{"formula": "initially bare Mo(110), then modified (added F: 1.2 per nm²)", "case": "recoil ejection of F from the surface, kick along the outward normal to the F atom, which has 3 F-Mo bonds to the surface and is outermost, 0.84 nm² cell at 0 K, one trajectory after a recoil of 5.442 eV", "xc": "r2SCAN molecular dynamics", "remark": "the fragment may still share charge with the slab where its flight was stopped", "normal translational energy E_n of F at time 7.44 fs [eV]": 4.62, "normal translational energy E_n of F at time 15.84 fs [eV]": 3.36, "normal translational energy E_n of F at time 24.03 fs [eV]": 2.47, "normal translational energy E_n of F at time 35.73 fs [eV]": 1.68, "normal translational energy E_n of F at time 49.63 fs [eV]": 1.28, "normal translational energy E_n of F at time 62.33 fs [eV]": 1.16}